Simulation summary

1. Li6NiF8 (space group Fm-3m): r²SCAN+U largest spin moment within a sphere 1.72 μB
2. beta-MgMoO4 (space group C2/m): r2SCAN meta-GGA distance to the next valence band 0.01 eV
3. G-phase Co16Ta6Si7: r2SCAN meta-GGA nearest neighbours (Co–Si) 2.27 Å, nearest neighbours (Ta–Co) 2.71 Å
4. Ir3RhLa2P4 (space group P-4m2, #115): r2SCAN meta-GGA mean Bader basin volume (La) 19.1 Å³, mean Bader basin volume (Rh) 16.8 Å³, mean Bader basin volume (Ir) 18.8 Å³, mean Bader basin volume (P) 14.8 Å³
5. Al5Ni3Y2 (space group Cmc21, #36): r2SCAN meta-GGA volume 16.4 Å³/atom
6. CuC10O2N2H8S2 (space group P-1, #2): r²SCAN+rVV10 gap slope with pressure -70.8 meV/GPa, theoretical gap slope with log volume 0.97 eV, theoretical least direct gap slope with log volume 0.59 eV, hydrostatic bulk modulus 13.7 GPa
7. Al2EuLaO6 (space group Imm2, #44): r2SCAN meta-GGA energy of formation -3.44 eV/atom
8. C7H9N3O (space group P21/c, #14): r²SCAN+rVV10 shifted to the HSE06 gap refractive index at long wavelengths 1.84, electronic permittivity 3.38, refractive index at 589 nm 1.92, birefringence at long wavelengths 0.318, birefringence at 589 nm 0.396, Abbe number 13
9. Ba2RhAg (space group P21/m): r2SCAN meta-GGA bulk modulus 29 GPa
10. LaPd2O4 (space group I41/a): r2SCAN meta-GGA site moments (Pd) 0.13 μB, site moments (O) 0.04 μB
11. SnFeNb6 (space group Pm-3, #200): r2SCAN meta-GGA shear modulus 75.8 GPa, Young's modulus 198 GPa, Poisson ratio 0.31, density 8.60 g/cm³, hydrostatic bulk modulus 171 GPa, universal anisotropy index 0.35
12. Al3Au9Sr2 (space group C2/c, #15): r2SCAN meta-GGA resistivity times mean free path along worst axis 30.8 ×10⁻¹⁶ Ω m²
13. Ga5Mg2 (space group I4/mmm, #139): r2SCAN meta-GGA states at the Fermi level 0.23 per eV per atom
14. Nb7P4 (space group C2/m): r2SCAN meta-GGA reflectance (450 nm) 52 %, reflectance (550 nm) 55 %, reflectance (633 nm) 56 %, reflectance (650 nm) 56 %
15. WRbAsO6 (space group P312, #149): r²SCAN shifted to the HSE06 gap onset of direct absorption at 1 per μm 4.03 eV, theoretical onset above band gap 0.64 eV, onset of direct absorption at 10 per μm 4.59 eV, direct absorption at 589 nm 0.00 per μm, efficiency of an ideal solar cell 0.5 μm thick by direct absorption 0.2 %
16. YMgRhIr (space group F-43m): r2SCAN meta-GGA volume 17.5 Å³/atom
17. Zr6Rb4CCl18 (space group C2/m, #12): r²SCAN+rVV10 bulk over shear modulus 4.07, longitudinal sound speed 2.55 km/s, transverse sound speed 1.10 km/s, mean sound speed 1.24 km/s, Debye temperature 123 K, minimum lattice thermal conductivity 0.29 W/(m K)
18. Al2Cu2Pd2TiZr (space group P-4m2, #115): r2SCAN meta-GGA shear modulus 45.4 GPa, Young's modulus 124 GPa, Poisson ratio 0.37, density 7.36 g/cm³, hydrostatic bulk modulus 155 GPa, universal anisotropy index 1.7
19. IrNi3Si2 (space group Pmc21, #26): r2SCAN meta-GGA states at the Fermi level per eV per atom of its element (Ni 3d) 0.27, states at the Fermi level per eV per atom of its element (Ir 5d) 0.37, states at the Fermi level per eV per atom of its element (Si 3p) 0.13
20. SrNi2P2O8 (space group P-1, #2): r²SCAN+U elastic constant (C45) -1.2 GPa, elastic constant (C46) 0.5 GPa, elastic constant (C56) 7.2 GPa
21. Sn4Ni3 (space group R-3m, #166): r2SCAN meta-GGA absorption of a small sphere in water (400 to 700 nm) 13 μm²/μm³, absorption of a small sphere in water (700 to 1350 nm) 5.4 μm²/μm³
22. SnAl5CaBa4 (space group P-6m2, #187): r2SCAN meta-GGA plasma frequency 2.20 eV, rms Fermi velocity 5.50 ×10⁵ m/s, resistivity times mean free path 58.8 ×10⁻¹⁶ Ω m², lowest plasma frequency 1.79 eV, highest plasma frequency 2.39 eV, resistivity times mean free path along best axis 50.4 ×10⁻¹⁶ Ω m²
23. Ru2FeNb (space group P4/mmm, #123): r2SCAN meta-GGA elastic constant (C11) 371 GPa, elastic constant (C12) 190 GPa, elastic constant (C13) 144 GPa, elastic constant (C33) 396 GPa, elastic constant (C44) 96.6 GPa, elastic constant (C66) 117 GPa
24. Co2O3H3Cl (space group C2/m, #12): r²SCAN+U other spins edge below the valence band top 0.40 eV, other spins edge above the conduction band bottom 0.01 eV
25. Pd8Si (space group I4/mmm): r2SCAN meta-GGA mean interband ε2 from 800 to 2500 nm 47
26. mu-Nb6Co7 (space group R-3m): r2SCAN meta-GGA log moment slope with log volume 1.63, hydrostatic bulk modulus 199 GPa
27. K2ClF6H (space group P-1, #2): r²SCAN + spin-orbit coupling valence spin splitting 0.00 meV, valence spin splitting coefficient α 0.00 eV Å, conduction spin splitting 0.00 meV, conduction spin splitting coefficient α 0.00 eV Å
28. C3H8ClNO4 (space group P21/c, #14): r²SCAN + spin-orbit coupling r2SCAN gap with the coupling 6.99 eV
29. Pt3Gd7 (space group P63mc, #186): r2SCAN meta-GGA mean Bader basin volume (Gd) 24.1 Å³, mean Bader basin volume (Pt) 35.6 Å³
30. GaTlSiF6 (space group P3m1, #156): r2SCAN meta-GGA mean electron mass 1.90 m_e
31. Al2Zn4La3 (space group C2/m, #12): r2SCAN meta-GGA electrons per atom (filled shells, La 5d) 2.5, band centre from the Fermi level (filled shells, La 5d) -1.83 eV, electrons per atom (filled shells, La 4f) 0.2, band centre from the Fermi level (filled shells, La 4f) -1.17 eV, electrons per atom (filled shells, Zn 3d) 9.9, band centre from the Fermi level (filled shells, Zn 3d) -7.20 eV
32. PaLaRa2O6 (space group C2/m, #12): r2SCAN meta-GGA mean Bader basin volume (Ra) 28.1 Å³, mean Bader basin volume (La) 18.3 Å³, mean Bader basin volume (Pa) 15.5 Å³, mean Bader basin volume (O) 15.8 Å³